DFT results

Within HISS, orthorhombic Cu₄TiTe₂S₂ in Fmm2, orthorhombic is found to have a K0 of 51 GPa.